Computed values

At the transition-state theory on rev-vdW-DF2//r2SCAN+rVV10 level, the reaction PH2* → PH* + H* (decomposition of an adsorbed fragment; the group's H moves to a surface Ge atom that is two bonds from its site, and its P atom bonds to a surface Ge atom that is two bonds from its site) at the two atoms of one dimer (Ge-PH2 and Ge-H) on otherwise clean Ge(001)-2×1 under +1.5% in-plane strain (in-plane supercell area 2.64 nm²) (remark: r2SCAN+rVV10 missed its lab check on barriers; a state with two lone dangling bonds may have a lower, spin-polarized form; a structure isn't fully relaxed; its electronic state is in doubt; the path was followed in a higher electronic state) shows a log10(k/s⁻¹) at 300 °C of 0.8, a log10(k/s⁻¹) at 400 °C of 2.5 and a log10(k/s⁻¹) at 500 °C of 3.9. At the transition-state theory on HSE06-D3(BJ)//r2SCAN+rVV10 level, the reaction O-H* + BCl3 → O-BCl2* + HCl (first ligand exchange) on α-cristobalite SiO2(101) with 4.9 single Si-OH groups per nm² (in-plane supercell area 1.63 nm²) (remark: r2SCAN+rVV10 missed its lab check on barriers; a lower path may exist; other bonds change too) shows a log10 of the surface reaction rate constant in s⁻¹, starting from the adsorbed state, at 300 °C of 8.9 and a log10 of the surface reaction rate constant in s⁻¹, starting from the adsorbed state, at 400 °C of 9.4.